Computed values

With r²SCAN, we obtain for N2TiW in P-6m2, #187 (+2% biaxial strain in the (0001) plane, other dimensions held) (remark: doubtful: the average over energy may be far from the value at the Fermi level itself, and can even change the other way) a density of electronic states g(E) within roughly 0.2 eV on either side of the Fermi level of 0.428 states/eV per atom.
Calculations on ordered ZrSi1.5Ge0.5C2 in R3m, #160 with rev-vdW-DF2 yield a density of electronic states g(E) within roughly 0.2 eV on either side of the Fermi level of 0.193 states/eV per atom.
Calculations on Ba2HfVO6 in P4/mmm with LDA yield a density of electronic states g(E) within roughly 0.2 eV on either side of the Fermi level of 0.304 states/eV per atom, a spin polarization near E_F of 76.37 % and a maximum local spin moment of 0.585 μ_B.
With PBEsol, we obtain for AgIn in P-6m2 (-1% biaxial strain in the (11-20) plane) a density of electronic states g(E) within roughly 0.2 eV on either side of the Fermi level of 0.288 states/eV per atom, an average v_F of 11.12 10⁵ m/s and an average of the two in-plane principal stresses (tension taken as positive) of -1.006 GPa.
Experiment gives unstrained Ni (fcc, Fm-3m) an ordered moment of 0.6 μB (for Ni, 0 K, neutron diffraction). Calculations on Ni in Fm-3m (+0.75% biaxial strain in the (001) plane) with PBEsol yield a density of electronic states g(E) within roughly 0.2 eV on either side of the Fermi level of 1.715 states/eV per atom, an average v_F of 2.808 10⁵ m/s, a spin polarization near E_F of -79.51 % and a maximum local spin moment of 0.718 μ_B.
With PBEsol+D3(BJ), we obtain for SrCd2Ge2 in I4/mmm (on the lattice of SrZn2Ge2) a density of electronic states g(E) within roughly 0.2 eV on either side of the Fermi level of 0.315 states/eV per atom.
With r2SCAN+rVV10, we obtain for ReSSe in P-6m2, #187 (on the lattice of WSSe) a density of electronic states g(E) within roughly 0.2 eV on either side of the Fermi level of 0.680 states/eV per atom, a spin polarization near E_F of 31.15 % and a maximum local spin moment of 0.740 μ_B.
With PBE, we obtain for Fe2PdRh in P4/mmm, #123 (remark: not the ground state) a density of electronic states g(E) within roughly 0.2 eV on either side of the Fermi level of 1.061 states/eV per atom, an average v_F of 3.196 10⁵ m/s, a spin polarization near E_F of -30.95 % and a maximum local spin moment of 2.937 μ_B.
With PW91, we obtain for an isolated sheet of Se4SnZr (+1.2% biaxial strain in its plane) a density of electronic states g(E) within roughly 0.2 eV on either side of the Fermi level of 0.198 states/eV per atom.
Calculations on AuInSe2 in P3m1, #156 with PBEsol yield a density of electronic states g(E) within roughly 0.2 eV on either side of the Fermi level of 0.187 states/eV per atom and an average v_F of 3.723 10⁵ m/s.
Calculations on TiVGe4 in F222 (-1.6% uniaxial strain along [100]) with PBE yield a density of electronic states g(E) within roughly 0.2 eV on either side of the Fermi level of 0.450 states/eV per atom, a strain-induced change in total energy of 2.294 meV/atom and an applied uniaxial stress (σ > 0 for tension) of -2.968 GPa.
With rev-vdW-DF2, we obtain for AsMnPt in P42/mmc, #131 a density of electronic states g(E) within roughly 0.2 eV on either side of the Fermi level of 0.457 states/eV per atom, a spin polarization near E_F of -11.19 % and a maximum local spin moment of 3.914 μ_B.
Calculations on Ge9Pb in Imm2, #44 with r²SCAN yield a density of electronic states g(E) within roughly 0.2 eV on either side of the Fermi level of 0.050 states/eV per atom.
Measurements on V (Im-3m) find a plasma energy of 5.29 eV (from infrared Drude fit, optical). With WC, we obtain for V in Im-3m a density of electronic states g(E) within roughly 0.2 eV on either side of the Fermi level of 1.718 states/eV per atom, an average v_F of 4.088 10⁵ m/s, a directionally averaged bare plasma frequency of 8.453 eV and a directionally averaged resistivity–mean free path product of 3.350 10⁻¹⁶ Ω m².
Calculations on GeMoSi3Ti3 in Pmm2, #25 (+0.8% biaxial strain in the (100) plane) with LDA yield a density of electronic states g(E) within roughly 0.2 eV on either side of the Fermi level of 0.617 states/eV per atom.
Calculations on C3Si2Sn5 in Cm, #8 with PBEsol (remark: doubtful) yield a density of electronic states g(E) within roughly 0.2 eV on either side of the Fermi level of 0.362 states/eV per atom.